Crystal, Symmetry, Method, Formation energy [eV/atom]
VMoSi4, P2, r2SCAN, -0.45